First-principles data

PET-OMat-S (machine-learned potential) predicts that YZrNi4Al2 (P-6m2) has a B0 of 117 GPa.